When the Fe_Zn defect in ZnN6 (space group C2) (on 1 of 4 sublattice sites) is calculated with DFT (r2SCAN), the ΔE_sub is 0.86 eV.
When MgHg2ZnTe4 (space group Cm) is calculated with DFT (PBEsol) (remark: doubtful: the gap is so narrow that the bands may be crossed or inverted), the calculated E_gap is 0.07 eV.
We ran PET-OMat-S (machine-learned potential) on Hf substituting for Pt in Pt2Si (space group I4/mmm) (1 in 16) (remark: doubtful) and found that its ΔE_sub is 0.75 eV.
When SmTlS2 (space group R-3m) is calculated with SevenNet-0 (machine-learned potential), the volume per atom is 27.9 Å3/atom.
We ran DFT (PBEsol) on a (001)-oriented surface of NaSO2 (space group P2/c) (thickness t = 14.4 Å) and found that its vacuum work function is 3.94 eV.
We ran DFT (r2SCAN) on CuAu11Si2 (space group Cm) (two widely spaced dopants) and found that its closest separation of the Cu atom pair is 5.061 Å.
When Sc5GeSeS4 (space group C2/m) is calculated with DFT (PBEsol), the B0 is 81 GPa.
We ran rVV10+SOC on a 2D sheet of MnCoSe2 (space group P-4m2) (1-layer) (remark: doubtful) and found that its vacuum work function is 4.41 eV.
When VMnAl2 (space group F-43m) is calculated with DFT-LDA (remark: doubtful: the gap is so narrow that the bands may be inverted), the electron effective mass m* is 0.85 m₀.
When a (111)-oriented surface of Hf2Ru6C (space group Fm-3m) (thickness t = 13.7 Å) is calculated with hybrid DFT (HSE06), the DOS near EF (about ±0.2 eV) is 0.646 states/eV per atom.
We ran r²SCAN+rVV10 on Y4IrSi7 (space group Cmmm) (pair in the close arrangement) and found that its DOS near EF (about ±0.4 eV) is 0.398 states/eV per atom.
We ran DFT (PBEsol) on CrIr8 (space group I4/mmm) and found that its DOS near EF (about ±0.4 eV) is 0.851 states/eV per atom.